Computed values

At the SevenNet-0 (machine-learned potential) level, the Au3Ag5 (100) surface (No. 119) (film thickness 10.2 Å) shows a surface energy of 0.86 J/m2.
At the MACE-MPA-0 (machine-learned potential) level, neutral interstitial aluminum in In3AlP2As2 (No. 156) (32-atom supercell, elemental reference states) shows a defect formation energy of 1.62 eV.
According to LDA, Pt4NiPd3Au4Ga4 (I4mm) has a density of states within about 0.4 eV of the Fermi level of 0.309 states/eV per atom.
According to HSE06, a (010) film of BeHg4Te5 (about 9 Å thick (on the ordered crystal's own axes)) has an electron affinity of 3.80 eV.
According to HSE06, the (110) surface of KCuH2 (C2/m) (4.2 Å film) (remark: doubtful: it includes the strain energy of another functional's geometry) has a surface energy of 0.33 J/m2.
According to MACE-MPA-0+D3(BJ) (machine-learned potential), a neutral Pd-on-Hg antisite in Rb2PdHg2Cl8 (C2/m) (26-atom cell, from the pure elements) has a defect formation energy of 0.96 eV.
At the LDA level, AuAsS4 (No. 2) shows a computed widest gap near the Fermi level of 0.918 eV and a computed gap between filled and empty levels of 0.918 eV.
According to GGA-PBEsol, the V3PO7 (11-20) surface (No. 160) (film thickness 8.0 Å) has a net moment of 0.55 μB/atom.